Formula & Space group & System & Theory & Remark & Surface energy σ [J/m^2] \\
\hline
intermetallic CaLa$_{2}$Zn(110) surface & P4mm, tetragonal & 5.2 Å slab & r2SCAN+SOC & - & 0.66 \\
Ni$_{6}$In$_{2}$SnSb (nickel indium tin antimonide) & P$\bar{6}$m2, hexagonal & (11$\bar{2}$0) surface plane, 8.3 Å slab & PET-OMat-S (machine-learned potential) & - & 1.07 \\
fergusonite CeNbO$_{4}$(010) surface & - & 5.6 Å slab & SevenNet-l3i5 (machine-learned potential) & - & 0.91 \\
intermetallic MgPt$_{2}$Ni(100) surface & I4/mmm, tetragonal & 3.9 Å slab & DFT-HSE06 & doubtful: it includes the strain energy of another functional's geometry & 1.76 \\
intermetallic Ru$_{2}$AgCu$_{3}$(010) surface & Amm2, orthorhombic & 5.0 Å slab & DFT-HSE06 & doubtful: it includes the strain energy of another functional's geometry & 1.38 \\
intermetallic Ca$_{3}$Ni$_{2}$Sn$_{4}$(010) surface & C2/m, monoclinic & 6.8 Å slab & MACE-MPA-0 (machine-learned potential) & doubtful: the cell's symmetry or starting geometry may have kept it from a lower structure & 0.75 \\
SrH2PbO2Br2 & Cm & (010) surface, 6.0 Å film & DFT-PBEsol & - & 0.47 \\
intermetallic Sc$_{3}$CoAl$_{3}$Sn$_{2}$(10$\bar{1}$0) surface & P$\bar{6}$2m, hexagonal & 12.0 Å slab & DFT-r2SCAN & - & 1.11 \\
intermetallic TaRuCoZn(110) surface & F$\bar{4}$3m, cubic & 8.5 Å slab & DFT-r2SCAN & - & 2.65 \\
Sr3Cu2In4 & C2/m & (110) surface, 4.3 Å film & AM05 & doubtful: it includes the strain energy of another functional's geometry & 0.79 \\
intermetallic IrCu(110) surface & P4/nmm, tetragonal & 7.7 Å slab & r2SCAN+SOC & doubtful: it includes the strain energy of another functional's geometry & 2.64 \\
intermetallic MnFe$_{4}$PtNi$_{2}$(010) surface & Cm, monoclinic & 6.8 Å slab & DFT (LDA) & doubtful: it includes the strain energy of another functional's geometry & 2.97 \\
Fe$_{2}$GeO$_{5}$(001) surface & Cmcm, orthorhombic & 9.4 Å slab & rigid-ion Morse (force field) & - & 2.34 \\
intermetallic Hf$_{4}$CoBi$_{2}$(100) surface & I4/mcm, tetragonal & 10.9 Å slab & r2SCAN+rVV10 & - & 1.51 \\
BeZnTe$_{2}$ (beryllium zinc telluride) & I$\bar{4}$2d, tetragonal & (110) surface plane, 4.1 Å slab & DFT-r2SCAN & - & 0.29 \\
intermetallic CoAgCu(100) surface & C2/m, monoclinic & 11.9 Å slab & EAM (force field) & - & 1.57 \\
CaZnGe (calcium zinc germanide) & P6$_{3}$/mmc, hexagonal & (11$\bar{2}$0) surface plane, 8.5 Å slab & DFT-r2SCAN & - & 1.12 \\
Cl$_{2}$H$_{3}$Rb$_{5}$(010) surface & C2/m, monoclinic & 4.3 Å slab & r2SCAN+D4 & doubtful: the cells may differ in a second way, such as a distortion that only some of them made, so their differences needn't come from the stated change & 0.21 \\
MgAl$_{2}$B$_{6}$ (magnesium aluminum boride) & P6/mmm, hexagonal & (10$\bar{1}$0) surface plane, 18.2 Å slab & DFT-PBEsol & - & 2.91 \\
intermetallic Rh$_{5}$Pt$_{3}$(110) surface & P4/mmm, tetragonal & 3.8 Å slab & PET-OMAD-S (machine-learned potential) & - & 2.41 \\
intermetallic MgGa$_{2}$Al$_{2}$(100) surface & I4/mmm, tetragonal & 6.2 Å slab & HISS & doubtful: it includes the strain energy of another functional's geometry & 0.88 \\
Ta$_{2}$WGe$_{6}$ (tantalum tungsten germanide) & C222, orthorhombic & (001) surface plane, 6.7 Å slab & DFT-PBEsol & - & 1.92 \\
Mg$_{4}$Rh$_{5}$Ge (magnesium rhodium germanide) & P4/mmm, tetragonal & (110) surface plane, 6.5 Å slab & PET-OMAD-S (machine-learned potential) & - & 1.57 \\
intermetallic Mg$_{4}$Co(001) surface & C2/c, monoclinic & 15.6 Å slab & HISS & doubtful: it includes the strain energy of another functional's geometry & 0.94 \\